With DFT-PBE, we obtain for Ti substituting for Na in NaAg2 (Fd-3m) (1 in 8) a substitution energy of 2.13 eV.

With PET-MAD-S 1.6+D3(BJ) (machine-learned potential), we obtain for Sn substituting for Sc (site 2 of 2) in Sc3AlN4 (I4/mmm) (1 in 12) a substitution energy of 5.01 eV.

With DFT-PBE, we obtain for the S_P defect in cubic TiAgZn₃P₄ (P4̄3m, No. 215) (on 1 of 16 sublattice sites) a substitution energy of -1.55 eV.

With DFT (LDA), we obtain for Br substituting for S (site 2 of 3) in Zn5S3Se2 (Cm) (1 in 9) (remark: doubtful: it includes the strain energy of another functional's geometry) a substitution energy of 1.86 eV.

Calculations on the Te_Se defect (site 4 of 4) in trigonal ordered In₀.₂₅Ga₀.₇₅Se (P3m1, No. 156) (on 1 of 16 sublattice sites) with DFT (LDA) (remark: doubtful: it includes the strain energy of another functional's geometry) yield a substitution energy of 0.53 eV.

With DFT-PBE, we obtain for the La_Sr defect in cubic ordered Ba₀.₇₅Sr₀.₂₅S (Pm3̄m, No. 221) (on 1 of 4 sublattice sites) (remark: doubtful) a substitution energy of 0.38 eV.

With DFT-PBEsol, we obtain for the Sn_Ga defect in rhombohedral InGaZnO₄ (R3m, No. 160) (on 1 of 4 sublattice sites) a substitution energy of 1.88 eV.

With DFT-PBE, we obtain for the Cl_Se defect in orthorhombic AgTlSe (Pnma, No. 62) (on 1 of 8 sublattice sites) a substitution energy of -0.11 eV.

With MACE-MPA-0+D3(BJ) (machine-learned potential), we obtain for the Sb_Si defect in Zn₂SiO₄-II (on 1 of 4 sublattice sites) a substitution energy of 5.62 eV.

With DFT-PBEsol, we obtain for the Mn_Mg defect (4-fold site) in rhombohedral Mg₂AuZnSn₂ (R3m, No. 160) (on 1 of 8 sublattice sites) (remark: doubtful) a substitution energy of 1.28 eV.

Calculations on the Se_N defect (site 4 of 8) in monoclinic GeSi₂N₄ (Pm, No. 6) (on 1 of 16 sublattice sites) with MACE-MPA-0 (machine-learned potential) yield a substitution energy of 4.10 eV.

Calculations on Cd substituting for Ga in InGaAl2O6 (R3) (1 in 4) with DFT (r2SCAN) (remark: doubtful: it includes the strain energy of another functional's geometry) yield a substitution energy of 4.26 eV.

Calculations on Si substituting for Al in MnAl12 (Im-3) (1 in 24) with DFT (LDA) (remark: doubtful: it includes the strain energy of another functional's geometry) yield a substitution energy of 0.26 eV.

Calculations on the Si_Al defect (site 3 of 5) in trigonal InAl₅N₆ (P3m1, No. 156) (on 1 of 20 sublattice sites) with SevenNet-0 (machine-learned potential) yield a substitution energy of 0.22 eV.

With optB88-vdW, we obtain for the Mn_Li defect in LiNbO3-type LiTaO₃ (on 1 of 8 sublattice sites) (remark: doubtful: it includes the strain energy of another functional's geometry) a substitution energy of 3.29 eV.

Calculations on the Au_Pd defect in monoclinic PdAs₂ (C2/c, No. 15) (on 1 of 18 sublattice sites) with r2SCAN+D3(BJ)-ATM (remark: doubtful: it includes the strain energy of another functional's geometry) yield a substitution energy of 0.86 eV.

With DFT (r2SCAN), we obtain for Ta substituting for W in W2B (I4/mcm) (1 in 16) a substitution energy of -0.61 eV.

Calculations on Mo substituting for W in NbWS2Se2 (P-6m2) (1 in 4) with PBE+D3(BJ) yield a substitution energy of -0.21 eV.

With DFT (LDA), we obtain for As substituting for Te (site 1 of 2) in a sheet of GeSb2Se2Te2 (1 in 8) (remark: doubtful: it includes the strain energy of another functional's geometry) a substitution energy of 0.53 eV.

Calculations on vanadium on the zirconium site in hexagonal ZrTi₅ (P6̄m2, No. 187) (on 1 of 4 sublattice sites) with PET-OMat-S (machine-learned potential) yield a substitution energy of 0.28 eV.

Calculations on Pb substituting for In in LaPd2In (P63/mmc) (1 in 8) with DFT-PBE (remark: doubtful: it includes the strain energy of another functional's geometry) yield a substitution energy of 0.54 eV.

Calculations on the Bi_Zr defect in hexagonal Mg₂Zr₃O₈ (P6₃mc, No. 186) (on 1 of 6 sublattice sites) with DFT-PBE yield a substitution energy of 7.83 eV.

With revPBE, we obtain for vanadium on the silicon site (3-fold site) in rhombohedral Si₂CGe (R3m, No. 160) (on 1 of 14 sublattice sites) (remark: doubtful: it includes the strain energy of another functional's geometry) a substitution energy of -0.83 eV.

Calculations on the Si_C defect in rhombohedral Zr₂CN (R3̄m, No. 166) (on 1 of 8 sublattice sites) with DFT-PBEsol yield a substitution energy of 3.13 eV.